DFT results

Sc2Mn3Fe (Cmcm, No. 63) | DFT-r2SCAN | elastic constant (C11) 177 GPa | elastic constant (C12) 31.4 GPa | elastic constant (C13) 27.0 GPa | elastic constant (C22) 136 GPa | elastic constant (C23) 43.9 GPa | elastic constant (C33) 173 GPa
CuCoP2O7 (P1, No. 1) | r²SCAN+U | elastic constant (C45) 0.9 GPa | elastic constant (C46) -0.9 GPa | elastic constant (C56) 2.7 GPa
CsRb3Ag2As2 (Pm, No. 6) | r²SCAN+rVV10 | elastic constant (C44) 15.9 GPa | elastic constant (C55) 13.7 GPa | elastic constant (C66) 9.5 GPa | elastic constant (C15) -5.0 GPa | elastic constant (C25) 5.4 GPa | elastic constant (C35) 1.9 GPa
RhRuTe4 (P21/c, No. 14) | DFT-r2SCAN | elastic constant (C46) -3.1 GPa
Li3RuO4 (P2/c) | DFT-r2SCAN | elastic constant (C11) 171 GPa | elastic constant (C12) 51.8 GPa | elastic constant (C13) 47.3 GPa | elastic constant (C22) 203 GPa | elastic constant (C23) 50.7 GPa | elastic constant (C33) 228 GPa
monoclinic GaTe (C2/m) | r²SCAN+rVV10 | elastic constant (C11) 29.9 GPa | elastic constant (C12) 18.6 GPa | elastic constant (C13) 11.5 GPa | elastic constant (C22) 80.1 GPa | elastic constant (C23) 9.1 GPa | elastic constant (C33) 62.8 GPa
Fe10OF19 (Amm2, No. 38) | r²SCAN+U | elastic constant (C11) 180 GPa | elastic constant (C12) 96.7 GPa | elastic constant (C13) 95.4 GPa | elastic constant (C22) 196 GPa | elastic constant (C23) 31.4 GPa | elastic constant (C33) 207 GPa
LaCuZn (Pmma, No. 51) | DFT-r2SCAN | elastic constant (C44) 15.2 GPa | elastic constant (C55) 19.1 GPa | elastic constant (C66) 13.4 GPa
CuScSb2S5 (Cmc21, No. 36) | r²SCAN+rVV10 | elastic constant (C11) 118 GPa | elastic constant (C12) 17.5 GPa | elastic constant (C13) 32.2 GPa | elastic constant (C22) 29.1 GPa | elastic constant (C23) 18.7 GPa | elastic constant (C33) 66.5 GPa
Ca5NbN5 (Cm) | DFT-r2SCAN | elastic constant (C46) 6.0 GPa
HgC4N3H5Cl2 (P21/m, No. 11) | r²SCAN+rVV10 | elastic constant (C44) 8.3 GPa | elastic constant (C55) 3.2 GPa | elastic constant (C66) 6.7 GPa | elastic constant (C15) 0.3 GPa | elastic constant (C25) 1.2 GPa | elastic constant (C35) -3.8 GPa
HfAu2Zn8 (Immm, No. 71) | DFT-r2SCAN | elastic constant (C11) 179 GPa | elastic constant (C12) 45.7 GPa | elastic constant (C13) 86.1 GPa | elastic constant (C22) 140 GPa | elastic constant (C23) 70.8 GPa | elastic constant (C33) 144 GPa
Al2(HPO3)3·4H2O (P21, No. 4) | DFT-r2SCAN | elastic constant (C11) 52.0 GPa | elastic constant (C12) 21.6 GPa | elastic constant (C13) 24.4 GPa | elastic constant (C22) 114 GPa | elastic constant (C23) 32.4 GPa | elastic constant (C33) 32.3 GPa
Dy2CoSi2 (C2/m, No. 12) | DFT-r2SCAN | elastic constant (C11) 173 GPa | elastic constant (C12) 71.6 GPa | elastic constant (C13) 48.4 GPa | elastic constant (C22) 201 GPa | elastic constant (C23) 50.2 GPa | elastic constant (C33) 204 GPa
C12H12CuN2O6S (C2/c, No. 15) | r²SCAN+rVV10 | elastic constant (C44) 3.0 GPa | elastic constant (C55) 3.5 GPa | elastic constant (C66) 3.2 GPa | elastic constant (C15) -0.2 GPa | elastic constant (C25) -2.8 GPa | elastic constant (C35) -5.0 GPa
grumiplucite (Bi2HgS4) | r²SCAN+rVV10 | elastic constant (C46) -3.7 GPa
NaInI4 (P21/c, No. 14) | r²SCAN+rVV10 | elastic constant (C11) 21.1 GPa | elastic constant (C12) 5.8 GPa | elastic constant (C13) 6.7 GPa | elastic constant (C22) 14.8 GPa | elastic constant (C23) 6.0 GPa | elastic constant (C33) 18.4 GPa
WMoTeSe2S (P3m1, No. 156) | r²SCAN+rVV10 | elastic constant (C11) 187 GPa | elastic constant (C12) 46.9 GPa | elastic constant (C13) 11.5 GPa | elastic constant (C33) 50.2 GPa | elastic constant (C44) 15.9 GPa | elastic constant (C14) -0.1 GPa
LaScNi2Si4 (Amm2) | DFT-r2SCAN | elastic constant (C11) 226 GPa | elastic constant (C12) 61.6 GPa | elastic constant (C13) 103 GPa | elastic constant (C22) 184 GPa | elastic constant (C23) 94.6 GPa | elastic constant (C33) 205 GPa
CaV(BO3)2 (P-1, No. 2) | r²SCAN+U | elastic constant (C24) -14.0 GPa | elastic constant (C25) -20.6 GPa | elastic constant (C26) -1.3 GPa | elastic constant (C34) 0.8 GPa | elastic constant (C35) -0.4 GPa | elastic constant (C36) -2.4 GPa
Sc4RhAgAu2 (R-3m, No. 166) | DFT-r2SCAN | elastic constant (C11) 166 GPa | elastic constant (C12) 94.5 GPa | elastic constant (C13) 83.7 GPa | elastic constant (C33) 178 GPa | elastic constant (C44) 23.5 GPa | elastic constant (C14) -4.7 GPa
S (P212121, No. 19) | r²SCAN+rVV10 | elastic constant (C44) 10.9 GPa | elastic constant (C55) 8.3 GPa | elastic constant (C66) 7.0 GPa
SrS4O13 (C2/c, No. 15) | DFT-r2SCAN | elastic constant (C44) 13.1 GPa | elastic constant (C55) 25.4 GPa | elastic constant (C66) 24.3 GPa | elastic constant (C15) 13.1 GPa | elastic constant (C25) 6.4 GPa | elastic constant (C35) 10.9 GPa
VRuRh2 (P4/mmm, No. 123) | DFT-r2SCAN | elastic constant (C11) 428 GPa | elastic constant (C12) 234 GPa | elastic constant (C13) 203 GPa | elastic constant (C33) 453 GPa | elastic constant (C44) 214 GPa | elastic constant (C66) 232 GPa
BaGa2GeSe6 (P1, No. 1) | r²SCAN+rVV10 | elastic constant (C45) 3.3 GPa | elastic constant (C46) 1.3 GPa | elastic constant (C56) 2.9 GPa
CoNi2Ga4 (I4/mmm, No. 139) | DFT-r2SCAN | elastic constant (C11) 208 GPa | elastic constant (C12) 110 GPa | elastic constant (C13) 132 GPa | elastic constant (C33) 189 GPa | elastic constant (C44) 99.0 GPa | elastic constant (C66) 89.2 GPa
La3Cu2Sn2 (Immm, No. 71) | DFT-r2SCAN | elastic constant (C11) 82.5 GPa | elastic constant (C12) 33.0 GPa | elastic constant (C13) 51.2 GPa | elastic constant (C22) 110 GPa | elastic constant (C23) 46.9 GPa | elastic constant (C33) 98.0 GPa
AgP3O9 (C2221, No. 20) | DFT-r2SCAN | elastic constant (C44) 21.3 GPa | elastic constant (C55) 13.7 GPa | elastic constant (C66) 56.0 GPa
ZrFe4Sb (F-43m, No. 216) | DFT-r2SCAN | elastic constant (C11) 229 GPa | elastic constant (C12) 114 GPa | elastic constant (C44) 86.5 GPa
U3Pd3Sb4 (I-43d, No. 220) | DFT-r2SCAN | elastic constant (C11) 152 GPa | elastic constant (C12) 66.0 GPa | elastic constant (C44) 45.8 GPa
Zn2NiSbO6 (P21/m, No. 11) | r²SCAN+U | elastic constant (C44) 75.5 GPa | elastic constant (C55) 74.6 GPa | elastic constant (C66) 67.3 GPa | elastic constant (C15) 27.5 GPa | elastic constant (C25) -7.5 GPa | elastic constant (C35) 6.7 GPa
hexagonal La(OH)3 | DFT-r2SCAN | elastic constant (C11) 89.4 GPa | elastic constant (C12) 38.7 GPa | elastic constant (C13) 46.9 GPa | elastic constant (C33) 145 GPa | elastic constant (C44) 11.3 GPa